formula & space group & system & theory & E$_{form}$ [eV/atom] & experiment \\
\hline
Ag1 Nb2 O6 & Pbcn, no. 60 & - & r2SCAN & -2.26 & - \\
Al4SbAs3 & I-42m & - & r2SCAN+rVV10 & -0.49 & - \\
C4 Ti3 V1 & R$\bar{3}$m, no. 166 & - & r2SCAN & -0.88 & - \\
diniobium carbide (Nb$_{2}$C) & Fd$\bar{3}$m, no. 227 & - & r2SCAN & -0.46 & Nb2C (α, orthorhombic): formation enthalpy = -191.5 kJ/mol \\
Cl1 Lu1 O4 W1 & P$\bar{1}$, no. 2 & - & r2SCAN & -2.80 & - \\
Ir4Ga8B & I41/acd & - & r2SCAN & -0.50 & - \\
As8 Si1 Zr9 & R$\bar{3}$, no. 148 & - & r2SCAN & -1.23 & - \\
PbTe15S7O52(SO4) & P1 & no spin & r2SCAN+rVV10 & -1.26 & - \\
Ca2Fe2O5 & Pnma & - & r2SCAN & -2.42 & formation enthalpy = -2133.8 kJ/mol (298 K) \\
Be2 Ni1 Rh1 Ta2 & Cmcm, no. 63 & - & r2SCAN & -0.36 & - \\
NaSr4SnSe4 & I-4 & - & r2SCANh & -1.94 & - \\
C8 Sn2 Ti7 V2 & P$\bar{3}$m1, no. 164 & - & r2SCAN & -0.78 & - \\
Ti4C2Bi3 & Immm & - & r2SCAN+rVV10 & -0.52 & - \\
Ba3 O9 Pt2 Zr1 & P6$_{3}$/mmc, no. 194 & - & r2SCAN & -2.38 & - \\
Ba2 H6 Mg1 & P$\bar{3}$m1, no. 164 & - & r2SCAN+rVV10 & -0.60 & - \\
Cu1 Li1 Na1 Rb1 Te2 & P4mm, no. 99 & - & HSE06+D3 & -0.92 & - \\
Ba2 Bi1 O11 V3 & P2$_{1}$/c, no. 14 & - & r2SCAN & -2.72 & - \\
Cs3KNa8(BO3)4 & Pmm2 & - & r2SCAN & -2.13 & - \\
Cl8 Cs1 K3 Sn2 & P1, no. 1 & - & r2SCAN & -1.79 & - \\
Cd3 Hg1 O4 & Cmmm, no. 65 & - & r2SCAN & -1.00 & - \\
MgPd2Al & I4/mmm & - & r2SCAN & -0.83 & - \\
Ge1 O6 Ti2 & P$\bar{1}$, no. 2 & - & r2SCAN & -2.75 & - \\
Al1 Cd2 Cu1 Te4 & I$\bar{4}$, no. 82 & - & r2SCAN+rVV10 & -0.45 & - \\
YNbO4 & P2/c & - & r2SCAN & -3.46 & - \\
Ag1 Al1 I4 & Pnma, no. 62 & - & r2SCAN+rVV10 & -0.60 & - \\
Hf1 La2 N3 & P$\bar{3}$m1, no. 164 & - & r2SCAN & -1.63 & - \\
Al1 Ca1 Ga1 Ir2 & P4/nmm, no. 129 & - & r2SCAN+rVV10 & -0.79 & - \\
Sc2AlTe & Cmcm & - & r2SCAN & -0.88 & - \\
C3 Ce2 Ta2 & C2/m, no. 12 & - & PBEsol & -0.51 & - \\
Ba2 Cr2 Ge3 O18 Sr4 W1 & P$\bar{3}$m1, no. 164 & - & r2SCAN & -2.62 & - \\
KMo2O5 & Immm & - & r2SCANh & -1.95 & - \\
Ag4 O5 Te1 & C2/c, no. 15 & - & r2SCAN & -0.54 & - \\